monoclinic Ba2SrTl3S3Cl3 in Cm / HSE06 (remark: doubtful: it includes the strain energy of another functional's geometry) / alloy formation enthalpy from the R3m parent compounds SrTlSCl and BaTlSCl: 0.438 meV per atom